According to r²SCAN, Ti3GeN [Cmcm, #63] has a r2SCAN resistivity of a square wire of width 8 nm at 300 K, including any spin-orbit correction of 22.8 uOhm cm, a r2SCAN Drude scattering time τ of electrons at 300 K, including any SOC correction of 15.1 fs, a phonon-limited resistivity at 77 K from the Ziman formula (r2SCAN, including any spin-orbit correction) of 2.59 uOhm cm, an ωp (r2SCAN + SOC correction, if any) of 3.26 eV, a d ln ρe-ph/dT at T = 300 K (r2SCAN, SOC-corrected where applicable) of 0.415 % per K and a resistivity along the most resistive direction divided by that along the least resistive (r²SCAN, any spin-orbit correction included) of 4.24.

According to r²SCAN, LaCuGaGe [Cmcm, #63] has a ΔEf of -0.69 eV per atom.

According to r²SCAN, Ca3Tm2Ge3O12 [Ia-3d, #230] has a r2SCAN electronic dielectric constant of 3.38.

At the r²SCAN+U level, GaNbI8 [C2/m, #12] shows a ρ of 4.48 g/cc and an energy above the convex hull of competing phases of -4 meV/atom.

According to TASK, AgCuAl2Se4 [I-42m, #121] has a calculated energy band gap of 1.99 eV.

According to r²SCAN, BiU2ON [I-4m2] has a width of the spectral range with hyperbolic behavior of 0.00 eV, a chroma C* of 1, a CIE 1976 lightness (L*) of 68.9, a redness (a*) of 1, a yellowness (b*) of 0.0 and a lowest plasma energy Ep over electric-field directions of 0.58 eV.

According to r²SCAN, CaAl2Si2-type BaMg2As2 [P-3m1, #164] has an atomic volume of 27.0 Å³ per atom.

At the r²SCAN+rVV10 level, HgBeS2 [I-42d] shows an atomic volume of 19.0 Å³ per atom.

According to r²SCAN+rVV10, Na10CaSn12 [I-43m, #217] has a net magnetic moment μ of 0.00 Bohr magnetons per atom.

When CdIn2Se4 (I-4) is measured, the band gap is 1.3 eV (β, indirect, absorption edge). According to HSE06, defect chalcopyrite cadmium indium selenide has a calculated energy band gap of 1.85 eV.

According to r²SCAN, CuZn2AlTe4 [I-4] has a net magnetic moment μ of 0.00 Bohr magnetons per atom.

At the strained cells' stresses (r²SCAN+rVV10) level, AgCd2GaTe4 [I-42m, #121] shows an input longitudinal modulus for the AMSET calculation of 66 GPa.

At the r²SCAN level, sulvanite-type copper tantalum selenide shows a ΔEf of -0.60 eV per atom.

At the r²SCAN level, Mg2ZrCu [P4/nmm] shows a calculated energy band gap of 0.00 eV.

At the LDA level, Sc2ZrAg [Fm-3m] shows a maximum atomic magnetic moment μ_max of 0.72 μB, a saturation magnetization of 0.27 T, a Fermi-level spin polarization magnitude of 11 % and a FM stabilisation energy against the most favourable competing order of 16 meV per magnetic atom.

According to HSE06, Ca2InTaO6 [R3, #146] has a calculated minimum direct band gap of 5.90 eV and a calculated band-gap energy (incl. SOC) of 5.74 eV.